Calculated properties

With HSE06@PBE, we obtain for the (001) facet of ordered Ge0.25Si0.75 (C2/m) (film thickness: 20.0 Å, termination: H) a valence band maximum below the vacuum level of 4.93 eV.